Calculated properties

## orthorhombic Al4NP2As in Pmm2, [001] axis strained by +1%, remaining dimensions unchanged
DFT (r2SCAN) results
⟨dNN⟩: 2.240 Å
shortest center-to-vertex distance in the As coordination polyhedron: 2.396 Å
longest As–neighbour distance in the first coordination sphere: 2.401 Å

## tetragonal Ti-W-Cu compound TiWCu in I4mm, using the TiWAl cell parameters
DFT-PBEsol results
⟨dNN⟩: 2.701 Å
average nearest-neighbor distance at the 10-coordinate Cu site: 2.758 Å

## trigonal Zr3S2Se4 in P-3m1, (0001) biaxial strain, ε∥ = +2%, ε⊥ = 0
r²SCAN+D3(BJ) results
⟨dNN⟩: 2.665 Å
shortest center-to-vertex distance in the S coordination polyhedron: 2.598 Å
longest S–neighbour distance in the first coordination sphere: 2.598 Å

## tetragonal AuAs (gold arsenide) in I4/mmm, using the AuSb cell parameters
DFT (r2SCAN) results
⟨dNN⟩: 2.655 Å
average nearest-neighbor distance at the 6-coordinate As site: 2.846 Å

## cubic Li-Ni-Al compound LiNiAl2 in Fm-3m, using the LiPtAl2 cell parameters
DFT (r2SCAN) results
⟨dNN⟩: 2.618 Å
average nearest-neighbor distance at the 8-coordinate Ni site: 2.618 Å

## orthorhombic CaMg2CdO4 (calcium magnesium cadmium oxide) in Cmmm, (001) biaxial strain, ε∥ = +3%, ε⊥ = 0
DFT (r2SCAN) results
⟨dNN⟩: 2.300 Å
shortest center-to-vertex distance in the Mg coordination polyhedron: 2.302 Å
longest Mg–neighbour distance in the first coordination sphere: 2.337 Å

## Ag2Cu in P63/mmc, on the lattice of Pt2Cu
DFT (r2SCAN) results
⟨dNN⟩: 2.650 Å
average nearest-neighbor distance at the 12-coordinate Ag site: 2.737 Å

## tetragonal MgK2GeTe4 in I-42m, using the K2MgSnTe4 cell parameters
hybrid DFT (HSE06) results
⟨dNN⟩: 2.903 Å
average nearest-neighbor distance at the 4-coordinate Ge site: 2.609 Å

## CdSnSSe in R-3m, on the lattice of PbSnSSe
DFT (r2SCAN) results
⟨dNN⟩: 2.954 Å
average nearest-neighbor distance at the 6-coordinate Cd site: 2.929 Å

## tetragonal ZnAg2AsS4 in I-42m, using the Cu2ZnAsS4 cell parameters
DFT (r2SCAN) results
⟨dNN⟩: 2.286 Å
average nearest-neighbor distance at the 4-coordinate Ag site: 2.392 Å

## OII-hafnium dioxide, [010] axis strained by -3%, remaining dimensions unchanged
DFT (r2SCAN) results
⟨dNN⟩: 2.130 Å
shortest center-to-vertex distance in the Hf coordination polyhedron: 2.097 Å
longest Hf–neighbour distance in the first coordination sphere: 2.482 Å

## Ba4SrO5 in I4/m, +1.12% shear strain between [110] and [001]
DFT (r2SCAN) results
⟨dNN⟩: 2.665 Å
shortest center-to-vertex distance in the O coordination polyhedron: 2.610 Å
longest O–neighbour distance in the first coordination sphere: 2.879 Å

## rhombohedral Pb4GeS4Se in R3m, using the Pb4SnS4Se cell parameters
hybrid DFT (HSE06) results
⟨dNN⟩: 2.866 Å
average nearest-neighbor distance at the 6-coordinate Ge site: 2.875 Å

## monoclinic Pt-Au-Bi compound PtAuBi3 in P21/m, using the NiAuBi3 cell parameters
DFT (r2SCAN) results
⟨dNN⟩: 2.790 Å
average nearest-neighbor distance at the 9-coordinate Pt site: 2.904 Å

## ScCuSi in P63/mmc, +1.6% biaxial strain in the (0001) plane, other dimensions held
DFT (r2SCAN) results
⟨dNN⟩: 2.548 Å
shortest center-to-vertex distance in the Sc coordination polyhedron: 2.908 Å
longest Sc–neighbour distance in the first coordination sphere: 2.908 Å

## Ga2Al3P5 in Cm, on the lattice of Ga2Al3As5
DFT-PBEsol results
⟨dNN⟩: 2.454 Å
average nearest-neighbor distance at the 4-coordinate P site: 2.455 Å

## CoWF6 in R-3, on the lattice of MnWF6
DFT-PBEsol results
⟨dNN⟩: 1.955 Å

## triclinic BiHgNaBr3Cl3 in P1
DFT (r2SCAN) results
remark: doubtful: two programs disagree under PBEsol
⟨dNN⟩: 2.639 Å
cell parameter along the b axis: 6.972 Å
c lattice constant: 7.264 Å

## monoclinic In2GaAsBi2 in Cm, using the In2GaAsSb2 cell parameters
DFT (r2SCAN) results
⟨dNN⟩: 2.793 Å
average nearest-neighbor distance at the 6-coordinate Bi site: 3.035 Å

## monoclinic lutetium orthotantalate (LuTaO4) in C2/c, using the LaTaO4 cell parameters
DFT (r2SCAN) results
⟨dNN⟩: 1.988 Å
average nearest-neighbor distance at the 8-coordinate Lu site: 2.476 Å

## chalcopyrite magnesium germanium diphosphide, +1.5% [100]/[001] shear strain
hybrid DFT (HSE06) results
⟨dNN⟩: 2.380 Å
shortest center-to-vertex distance in the Ge coordination polyhedron: 2.326 Å
longest Ge–neighbour distance in the first coordination sphere: 2.336 Å

## orthorhombic Ta-V compound TaV5 in Cmmm, using the TaW5 cell parameters
DFT (r2SCAN) results
⟨dNN⟩: 2.718 Å
average nearest-neighbor distance at the 8-coordinate V site: 2.753 Å

## SrAu2Al in R-3m, on the lattice of SrPt2Al
DFT (r2SCAN) results
⟨dNN⟩: 2.746 Å
average nearest-neighbor distance at the 6-coordinate Au site: 2.705 Å

## cubic Ir-Ag compound IrAg7 in Fm-3m, (001) biaxial strain, ε∥ = +3%, ε⊥ = 0
DFT (r2SCAN) results
⟨dNN⟩: 2.914 Å
shortest center-to-vertex distance in the Ir coordination polyhedron: 2.914 Å
longest Ir–neighbour distance in the first coordination sphere: 2.957 Å

## Ru2GaAl in P4/mmm, on the lattice of Co2GaAl
DFT (r2SCAN) results
⟨dNN⟩: 2.452 Å
average nearest-neighbor distance at the 8-coordinate Ru site: 2.454 Å

## orthorhombic Ti-Cu-Al compound Ti2CuAl in Amm2, using the Sc2CuAl cell parameters
DFT (r2SCAN) results
⟨dNN⟩: 2.687 Å
average nearest-neighbor distance at the 13-coordinate Ti site: 3.082 Å

## cubic Cs2NaRhF6 (cesium sodium rhodium fluoride) in Fm-3m, (001) biaxial strain, ε∥ = +4.5%, ε⊥ = 0
DFT (r2SCAN) results
⟨dNN⟩: 2.277 Å
shortest center-to-vertex distance in the F coordination polyhedron: 2.010 Å
longest F–neighbour distance in the first coordination sphere: 2.014 Å

## rhombohedral palladium cobalt oxide (CoPdO2) in R-3m, using the RhPdO2 cell parameters
DFT (r2SCAN) results
⟨dNN⟩: 2.011 Å
average nearest-neighbor distance at the 6-coordinate Co site: 1.989 Å

## rhombohedral LiSnAs (lithium tin arsenide) in R-3m, (10-10) biaxial strain, ε∥ = -3%, ε⊥ = 0
DFT (r2SCAN) results
⟨dNN⟩: 2.627 Å
shortest center-to-vertex distance in the Li coordination polyhedron: 2.564 Å
longest Li–neighbour distance in the first coordination sphere: 2.927 Å

## tetragonal Eu-Ti-Ir compound EuTi2Ir2 in I4/mmm, using the CaTi2Ir2 cell parameters
DFT-PBEsol results
⟨dNN⟩: 2.664 Å
average nearest-neighbor distance at the 16-coordinate Eu site: 3.328 Å

## rhombohedral NaYSTe in R3m, using the YInSTe cell parameters
DFT (r2SCAN) results
⟨dNN⟩: 2.988 Å
average nearest-neighbor distance at the 7-coordinate Na site: 3.444 Å

## Zr2N2Se in P63/mmc, +1% biaxial strain in the (0001) plane, other dimensions held
hybrid DFT (HSE06) results
⟨dNN⟩: 2.307 Å
shortest center-to-vertex distance in the Zr coordination polyhedron: 2.152 Å
longest Zr–neighbour distance in the first coordination sphere: 2.162 Å